Calculated properties

compound; space group; case; theory; remark; result
Co2Pt2Ni7; C2/m; -; r²SCAN; -; volume 11.5 Å³/atom
AlB2P2Sb; P3m1; -; PET-OMAD-S (machine-learned potential); -; bulk modulus 105 GPa
ScAl2; P6/mmm; (11-20) surface, 11.1 Å film; r²SCAN; doubtful; density of states within about 0.2 eV of the Fermi level 0.512 states/eV per atom
Sn2Si5Ge7; P1; neutral Si-on-Sn antisite (site 1 of 2), 28-atom cell, from the pure elements; vdW-DF3-opt1; doubtful: it includes the strain energy of another functional's geometry; formation energy -0.12 eV